* ScBi3Fe2O9 (C2/m): rMS-RPBEl computed electronic band gap 0.0 eV
* Mg3Sc2Co2 (C2/m): DFT (r2SCAN) (remark: doubtful: it includes the strain energy of another functional's geometry) E_form 0.0 eV per atom
* ScRh4Ga3 (R-3m): DFT-PBEsol (remark: without LO-TO splitting) top zone-centre optical mode 270 1/cm
* TaW3Se5Te3 (P3m1): TM electronic DOS in a window of about ±0.4 eV centered on the Fermi energy 0.508 states/eV per atom